DFT results

optB86b-vdW gives Mo3 Ta2 [I4/mmm, tetragonal] a net magnetic moment μ of 0.00 μ_B/atom.
rev-vdW-DF2 predicts that Pt1 Sr2 Zn1 [R3m, rhombohedral] has a net magnetic moment μ of 0.00 μ_B/atom.
r²SCAN predicts that Bi3 Lu1 O6 [R-3, rhombohedral] has a net magnetic moment μ of 0.00 μ_B/atom.
r²SCAN gives Eu3 In1 O1 [Pm-3m, cubic] (remark: the magnetic order is undecided) a net magnetic moment μ of 0.00 μ_B/atom.